Calculated properties

We ran DFT-HSE06 on neutral Mg on the Ca site (4-fold site) in Ca₄MgAg intermetallic (P4/mmm) (calculated in a cell of 24 atoms) and found that its DOS within ~0.4 eV of EF is 0.715 states/eV per atom.
When Y2Au2Zn2Hg (C2/m) is calculated with HSE12, the V/N is 20.7 A^3/atom.